Q: What does r2SCAN+rVV10 give for HfCl4 on am-InGaZnO4 with a surface OH concentration of 6.9×10¹⁴ cm⁻² (associative (non-dissociative) adsorption at 0.86 nm⁻²) (remark: not checked against measurements; one small patch, and a learned potential made the glass; the surface is metastable, as it has a lower form; a bond of the surface opens)?
A: The binding energy to the surface (negative if bound) is -2.99 eV.

Task: estimate the CCSD(T)-corrected RPA+rSE//r2SCAN+rVV10 result for pyridine adsorbed on Si(100)-(2×1), with one OH and one H on each dimer, and every OH on the same side of the row (coverage 0.85 per nm², intact) (remark: not checked against measurements).
Answer: binding energy to the surface (negative if bound) -0.67 eV

Q: What does optB88-vdW//rev-vdW-DF2 give for adsorbed O2 on Ru(10-15) with preadsorbed C2H5 at 5.9 per nm² (surface cell area 1.35 nm²) (remark: the same calculation in rev-vdW-DF2 missed its lab check on clean surfaces; it may split as it lands; the layer has a lower arrangement that the search missed; the search may have missed a lower arrangement of the layer)?
A: The ΔE_ads (negative for stable adsorption) is -2.11 eV.

Task: estimate the ωB97M-V//r2SCAN+rVV10 result for hexafluorobutadiene adsorbed on hydroxylated α-Al2O3(0001), with 15.3 bridging OH per nm² (associative (non-dissociative) adsorption at 0.73 nm⁻²) (remark: not checked against measurements).
Answer: binding energy to the surface (negative if bound) -0.67 eV

Task: estimate the RPA+rSE@PBEsol//r2SCAN+rVV10 result for H2S adsorbed on Si0.5Ge0.5(100)-(2×1), with one Cl on each dimer atom (coverage 0.82 per nm², intact) (remark: not checked against measurements; one random arrangement of the alloy).
Answer: binding energy to the surface (negative if bound) -0.18 eV

Task: estimate the rev-vdW-DF2//r2SCAN+rVV10 result for NO/a-Si3N4 (4.3 NH2 nm⁻², 4.3 NH nm⁻²) (associative (non-dissociative) adsorption at 0.86 nm⁻²) (remark: not checked against measurements; one small patch, and a learned potential made the glass; the surface is metastable, as it has a lower form).
Answer: binding energy to the surface (negative if bound) -0.34 eV

Q: What does r2SCAN+rVV10//rev-vdW-DF2 give for Ni(PF3)4 adspecies on the Si termination of NiSi2(111) (remark: the same calculation in rev-vdW-DF2 missed its lab check)?
A: The ΔE_ads (negative for stable adsorption) is -0.58 eV and the formation energy (reference phases: Ni(s), HF(g), PH3(g), H2(g)) is -8.80 eV.

Task: estimate the HSE06-D3//r2SCAN+rVV10 result for HfCl4 adsorbed on the bare (111) surface of Ge in a (2×2) adatom plus rest-atom reconstruction (associative (non-dissociative) adsorption at 0.60 nm⁻²) (remark: the same calculation in r2SCAN+rVV10 missed its lab check).
Answer: binding energy to the surface (negative if bound) -1.27 eV